Ti2Nb3Si4 (space group P21/c) by DFT (r2SCAN) → shear modulus 106 GPa, modulus of elasticity 264 GPa, negative ratio of transverse to axial strain 0.25, ρ_calc 5.71 g/cm^3, incompressibility K 174 GPa, universal anisotropy index (5G_V/GR + KV/KR − 6) 0.08
tetragonal Ca2 Co1 Ga4 Ir3 (space group P-4m2) by DFT (r2SCAN) → minimum cobalt–gallium bond distance d_min 2.45 Å, minimum iridium–gallium bond distance d_min 2.45 Å, minimum calcium–gallium bond distance d_min 3.22 Å
monoclinic Al12 Mg16 Si1 (space group Cm) by DFT (r2SCAN) → average QTAIM charge of Mg 1.39 e, average QTAIM charge of Al -1.65 e, average QTAIM charge of Si -2.48 e
rhombohedral Ga1 O2 Pd1 (space group R-3m) by DFT (r2SCAN) → lightness in the CIE L*a*b* color space 62, CIELAB a* (+ red, − green) 3, colour coordinate b* -5, CIELAB chroma 6
hexagonal Cs1 Gd1 S2 (space group P6_3/mmc) by r2SCAN+rVV10 → principal EFG component Vzz at the Cs site -17.5 ×10²¹ V/m², Cs-site field-gradient asymmetry parameter 0.00, magnitude of the Cs quadrupole coupling constant 1.45 MHz, maximum cesium nuclear quadrupole resonance (NQR) frequency 0.311 MHz, principal EFG component Vzz at the Gd site 5.45 ×10²¹ V/m², Gd-site field-gradient asymmetry parameter 0.01
triclinic C10H12Nd2O14 (space group P-1) by r2SCAN+rVV10 → Pugh's ratio B/G 2.26, longitudinal wave velocity 4.28 km s⁻¹, transverse elastic wave velocity vt 2.26 km s⁻¹, mean sound speed 2.53 km s⁻¹, Debye temperature (ΘD) 353 K, lower limit of lattice thermal conductivity 1.1 W m-1 K-1
monoclinic Cr1 Pt1 Se4 (space group C2/m) by r2SCAN+rVV10 → average QTAIM charge of Pt 0.16 e, average QTAIM charge of Cr 1.21 e, average QTAIM charge of Se -0.34 e
orthorhombic La1 Ni5 P2 (space group Immm) by DFT (r2SCAN) → shear modulus 56.6 GPa, modulus of elasticity 151 GPa, negative ratio of transverse to axial strain 0.34, ρ_calc 7.59 g/cm^3, incompressibility K 154 GPa, universal anisotropy index (5G_V/GR + KV/KR − 6) 2.1
tetragonal Ag4 Sr3 Y1 (space group P4/mmm) by DFT (r2SCAN) → imaginary part of the dielectric constant due to interband transitions at 3 eV 6.4, imaginary part of the dielectric constant due to interband transitions at 5 eV 3.8
monoclinic Ni1 O2 Se1 (space group C2) by r2SCAN+U+rVV10 shifted to the HSE06 gap → refractive index extrapolated to infinite wavelength 2.39, high-frequency dielectric constant 5.70, refractive index at 589 nm 2.73, long-wavelength refractive-index anisotropy 0.251, refractive-index anisotropy at 589 nm 0.447, direct-transition absorption onset at α = 1 × 10⁴ cm⁻¹ 2.45 eV
tetragonal Ge3 Pt4 Sr2 Ti1 (space group P-4m2) by DFT (r2SCAN) → net magnetic moment μ 0.00 μB per atom
monoclinic Al7 Ti2 Zn2 (space group C2/m) by DFT (r2SCAN) → 3d orbital population per Ti atom (occupied states) 3.2, barycentre of the filled part of the Ti 3d band referenced to the Fermi energy -1.52 eV, 3d orbital population per Zn atom (occupied states) 9.9, barycentre of the filled part of the Zn 3d band referenced to the Fermi energy -7.87 eV, 3p orbital population per Al atom (occupied states) 2.3, barycentre of the filled part of the Al 3p band referenced to the Fermi energy -3.65 eV